At the N12 level, AgCuIn2S4 (I-42m) shows a v_t (polycrystal) of 2.164 km/s and a θ_D from elastic constants of 257.3 K.